Computed values

Formula, System, Functional, Remark, Result
the gas-phase ion-pair formation e⁻ + CF3COOH → CF3CO2⁺ (as loosely held pieces) + H⁻ + e⁻, parent molecule: trifluoroacetic acid, ωB97M-V//ωB97X-D3(BJ), not checked against measurements, thermodynamic threshold energy at 0 K 11.51 eV
"ZrO2:Ca (Pca2₁, 6.25% cation-site substitution, 3.12% of O sites vacant for charge balance)", "0 GPa, Zr30Ca2O62 quasirandom supercell, single configuration", r²SCAN+rVV10, the polar phase is strongly distorted, average Born effective charge of Ca 2.52 e; average Born effective charge of Zr 5.35 e; average Born effective charge of O -2.67 e
O2 adsorbed on Rh(111) with a precoverage of 3.0 CH2CHCH2 nm⁻², 1.01 nm² surface supercell, rev-vdW-DF2, this method missed its lab check on clean surfaces, "adsorption energy, with more negative values meaning stronger binding -1.86 eV"
the gas-phase dissociative ionization e⁻ + GaMe(NiPr2) → Ga(NiPr2) + CH3⁺ + 2 e⁻, -, PBE0-D3(BJ)//ωB97X-D3(BJ), not checked against measurements, thermodynamic threshold energy at 0 K 11.06 eV
"t-HfO2 (100) slab in vacuum (P42/nmc, 8 cation layers)", "top and bottom surfaces each with 3 HF added per 37 Å², Miller indices of the 3.6 × 3.6 × 5.2 Å cell", r²SCAN+rVV10, not checked against measurements; it may have no barrier to the lower form; only metastable, average cation Bader charge in cation layer 1 from the surface (averaged over both surfaces) 2.69 e; average cation Bader charge in cation layer 2 from the surface (averaged over both surfaces) 2.68 e; average cation Bader charge in cation layer 3 from the surface (averaged over both surfaces) 2.67 e; average cation Bader charge in cation layer 4 from the surface (averaged over both surfaces) 2.67 e
wurtzite-type GaN with scandium substituted on 4.17% of the cation sites, "0 GPa, Ga46Sc2N48 quasirandom supercell, single configuration", GGA-PBEsol, not checked against measurements, electromechanical coupling coefficient k_t² 1.8 %
reaction AlF3(g) + Si2H6(g) → Al(SiH3)F2(g) + SiH3F(g), -, ωB97M-V//ωB97X-D3(BJ), not checked against measurements, 298 K activation enthalpy for the singlet channel measured from the separated-reactant asymptote 70.9 kJ/mol
amorphous oxide with a metal composition of In:Ga:Zn = 5:1:3, "Zn atom (bonded to 5 O; to 4 O without the defect; 3.24 Å from the defect) at an O vacancy (charge 0; the missing O was bonded to 4 In; nearest metals In at 1.7 Å, In at 1.9 Å, In at 2.1 Å, In at 2.6 Å and Zn at 3.2 Å)", r2SCAN meta-GGA, such values missed their lab check; a learned potential made the glass; it may ionize in a larger cell, ⁶⁷Zn quadrupole coupling constant (C_Q) 8.8 MHz; quadrupolar asymmetry parameter η_Q 0.87
otherwise H-covered Si(001)-(2×1) with SB steps (rebonded), "reaction SiH3CH3(g) → SiH2CH3* + H* (dissociative adsorption) at two neighbouring rebonded atoms at a step's foot (bare Si and bare Si), surface cell area 4.73 nm²", transition-state theory on HSE06-D3(BJ)//r²SCAN+rVV10, r2SCAN+rVV10 missed its lab check on barriers; the saddle may be that of another motion, "lg(k/s⁻¹), adsorbed state → TS, at 800 °C 11.7; lg(k/s⁻¹), adsorbed state → TS, at 1000 °C 11.8"
adsorbed O2 on Al/Sc-terminated Al3Sc(111), -, r²SCAN+rVV10//rev-vdW-DF2, "the same calculation in rev-vdW-DF2 missed its lab check; some starts fell apart, so it may be short-lived", "adsorption energy, with more negative values meaning stronger binding -3.62 eV; ΔE_form (ref. H2O(g) and H2(g)) 1.35 eV"
non-crystalline In-Ga oxide of metal composition In:Ga = 1:1, "O atom (bonded to 3 Ga; 3.10 Å from the defect) at an O vacancy (charge 0; the missing O was bonded to 3 Ga; nearest metals Ga at 1.5 Å, Ga at 1.7 Å, Ga at 2.5 Å, In at 3.0 Å and Ga at 3.3 Å)", HSE06 on r²SCAN geometries, such values missed their lab check; a learned potential made the glass, ¹⁷O quadrupole coupling constant (C_Q) 6.80 MHz
a-SiO2 (4.1 OH/nm²), "reaction Ru(acac)2(CO)2 → Ru(acac)2(CO)* + CO (Ru(acac)2(CO)2 = bis(acetylacetonato)dicarbonylruthenium) at a full inhibitor layer of acetic acid (bound by AcOH + OH* → C2H3O2* + H2O; 3.4 per nm²), 1.45 nm² surface unit cell", rev-vdW-DF2//r²SCAN+rVV10, not checked against measurements; one patch of a glass that a learned potential made; the separated products may be too high; the slab has a lower form, "reaction energy including product desorption, relative to the separated reactants 1.57 eV"